{"compound": "KB2AsO6", "space_group": "P1", "system": "treated as non-magnetic", "method": "r²SCAN", "density [g/cm³]": 3.24, "cohesive energy [eV/atom]": 5.41}
{"compound": "NpIr3", "space_group": "Pm-3m", "method": "r²SCAN", "largest atomic moment [μB]": 2.60, "magnetisation [T]": 0.00, "size of the spin polarisation at Fermi level [%]": 0.0, "lead of parallel spins over the best other order [meV per magnetic atom]": -37}
{"compound": "Li5Nd2Zn3Sb6", "space_group": "R3m", "method": "r²SCAN", "energy of formation [eV/atom]": -0.7}
{"compound": "ThRuSe3", "space_group": "Pnma", "method": "r2SCAN+rVV10", "energy of formation [eV/atom]": -1.3}
{"compound": "La3NiSb4Te2", "space_group": "P4/nmm", "method": "r²SCAN", "density [g/cm³]": 7.01, "energy above competing phases [meV/atom]": 19, "cohesive energy [eV/atom]": 4.35, "states at Fermi level [per eV per atom]": 0.30}
{"compound": "K3Mg2Cr2F12", "space_group": "C2/c", "method": "r2SCAN+U", "spin polarisation of a current along its best direction [%]": 0.0, "largest altermagnetic splitting [eV]": 0.00, "mean altermagnetic splitting [eV]": 0.000, "lead of the best altermagnetic order over the best other [meV per magnetic atom]": -29.6}
{"compound": "Rh9Cu", "space_group": "R-3m", "method": "r²SCAN", "density [g/cm³]": 12.13, "energy above competing phases [meV/atom]": 13, "cohesive energy [eV/atom]": 5.27, "states at Fermi level [per eV per atom]": 1.15}
{"compound": "PbFCl-type CaBrF", "space_group": "P4/nmm", "method": "GGA-PBE", "net moment [μB/atom]": 0.0}
{"compound": "TlCuAu4S3", "space_group": "Ibam", "method": "r2SCAN+rVV10", "net moment [μB/atom]": 0.0}
{"compound": "RbBeB3O6", "space_group": "R3", "method": "r2SCAN+rVV10", "energy of formation [eV/atom]": -2.6}
{"compound": "BaSnS2", "space_group": "P2_1/c", "method": "r2SCAN+rVV10", "density [g/cm³]": 4.72, "cohesive energy [eV/atom]": 4.41, "lab value": "density = 4.6298 g/cm³ (monoclinic, from X-ray cell)"}
{"compound": "Rb2Ag7", "space_group": "P-3m1", "method": "r²SCAN", "shear modulus [GPa]": 8, "Young's modulus [GPa]": 23}
{"compound": "RaAg4Sn2Sb2", "space_group": "I4/mmm", "method": "r2SCAN+rVV10", "energy of formation [eV/atom]": -0.2}
{"compound": "LiSc2NbC2", "space_group": "P6_3/mmc", "method": "r²SCAN", "energy of formation [eV/atom]": -0.5}
{"compound": "LaPt2Sn2", "space_group": "P6_3/mmc", "method": "r²SCAN", "density [g/cm³]": 10.55, "energy above competing phases [meV/atom]": 78, "cohesive energy [eV/atom]": 5.28, "states at Fermi level [per eV per atom]": 0.59}
{"compound": "Na3AlZrBr10", "space_group": "R3m", "method": "r²SCAN", "calculated band gap [eV]": 3.2}
{"compound": "tricalcium tungstate (Ca3WO6)", "space_group": "R3", "method": "r²SCAN", "net moment [μB/atom]": 0.0}
{"compound": "CaBeSbH", "space_group": "P3m1", "method": "HSE", "calculated band gap [eV]": 1.9}
{"compound": "anti-Ruddlesden-Popper Ba4Sb2O", "space_group": "I4/mmm", "method": "r²SCAN", "net moment [μB/atom]": 0.0}
{"compound": "manganese chromate (MnCrO4)", "space_group": "P-42_1m", "method": "r2SCAN+U", "energy of formation [eV/atom]": -1.9}
{"compound": "K3NbH6", "space_group": "P21/c", "method": "r²SCAN", "largest atomic moment [μB]": 0.71, "magnetisation [T]": 0.00, "lead of parallel spins over the best other order [meV per magnetic atom]": -2}
{"compound": "Ba2MnRuO6", "space_group": "I4/mmm", "method": "r2SCAN+U", "volume [Å³/atom]": 13}
{"compound": "NbS2I2", "space_group": "P-1", "method": "HSEsol", "calculated least direct gap [eV]": 2.32, "calculated band gap with spin-orbit coupling [eV]": 2.21, "density [g/cm³]": 4.60, "energy above competing phases [meV/atom]": -84}
{"compound": "lithium perchlorate (LiClO4)", "space_group": "P-1", "method": "r²SCAN", "net moment [μB/atom]": 0.0}